DFT results

Si(111) with every top Si atom bearing a single H, etch step (*Si)SiH3 + HCl(g) → *SiH + SiH3Cl(g) (HCl breaking the last Si-Si back bond), lateral cell area of 1.15 nm² / r²SCAN+rVV10 / Si-Cl distance at the transition state (a bond that the reaction forms): 2.67 Å / Si-H distance at the transition state (a bond that the reaction forms): 1.75 Å / Cl-H distance at the transition state (a bond that the reaction breaks): 1.82 Å / Si-Si distance at the transition state (a bond that the reaction breaks): 2.59 Å / lower bound on the transition state's imaginary frequency: 619 cm-1
uncovered Mo(110) surface, reaction SiH2Cl2 → SiH2Cl* + Cl* (dissociative adsorption), 1.12 nm² slab cell / r²SCAN+rVV10 / Si-Cl distance at the transition state (a bond that the reaction breaks): 2.48 Å / lower bound on the transition state's imaginary frequency: 118 cm-1
Cl/Si0.5Ge0.5(100)-(2×1) (two Cl per dimer, one on each atom), reaction Cl* + Si2H6 → H* + SiH2(SiH3)Cl, lateral cell area: 1.22 nm² / r²SCAN+rVV10 (remark: one random arrangement of the alloy) / Si-Cl distance at the transition state (a bond that the reaction forms): 2.53 Å / H-Si distance at the transition state (a bond that the reaction forms): 1.61 Å / Cl-Si distance at the transition state (a bond that the reaction breaks): 2.34 Å / Si-H distance at the transition state (a bond that the reaction breaks): 1.74 Å / lower bound on the transition state's imaginary frequency: 316 cm-1 / zero-point correction to the transition-state energy (relative to the separated reactants): 0.02 eV
low-cristobalite SiO2(101) surface with 4.9 F per 100 Å², etch step (*O)3SiF + Cl(g) → (*O)2SiClF + *O• (Cl• breaking the Si-O back bond, from the Si side), periodic slab with a lateral area of 1.63 nm² / r²SCAN+rVV10 / Si-Cl distance at the transition state (a bond that the reaction forms): 2.08 Å / Si-O distance at the transition state (a bond that the reaction breaks): 2.10 Å
amorphous Si2N2O with 1.7 NH2, 3.4 OH and 3.4 NH per nm², etch step (*NH)2(*O)Si(OH) + HCl(g) → (*NH)(*O)SiCl(OH) + *NH2 (HCl breaking the Si-N back bond), at the Si that starts bonded to O at 1.62, O at 1.66, N at 1.70 and N at 1.73 Å, whose 1.73 Å bond breaks, 1.18 nm² cell / r²SCAN+rVV10 (remark: one patch of a glass that a learned potential made; one site of one small amorphous model; the saddle covers only a later part of the step; the surface is metastable, as it has a lower form) / Si-Cl distance at the transition state (a bond that the reaction forms): 2.44 Å / N-H distance at the transition state (a bond that the reaction forms): 1.03 Å / Cl-H distance at the transition state (a bond that the reaction breaks): 2.38 Å / Si-N distance at the transition state (a bond that the reaction breaks): 1.98 Å
amorphous Si3N4 with 4.3 NH2 and 4.3 NH per nm², etch step (*N)3Si(NH2) + HCl(g) → (*N)2SiCl(NH2) + *NH (HCl breaking the Si-N back bond), Si site with initial Si–N bond lengths of 1.73, 1.73, 1.79 and 1.79 Å, cell area 1.16 nm² / r²SCAN+rVV10 (remark: one patch of a glass that a learned potential made; one site of one small amorphous model; the saddle covers only a later part of the step; the surface is metastable, as it has a lower form) / Si-Cl distance at the transition state (a bond that the reaction forms): 2.25 Å / N-H distance at the transition state (a bond that the reaction forms): 1.03 Å / Cl-H distance at the transition state (a bond that the reaction breaks): 2.18 Å / Si-N distance at the transition state (a bond that the reaction breaks): 2.29 Å / lower bound on the transition state's imaginary frequency: 56 cm-1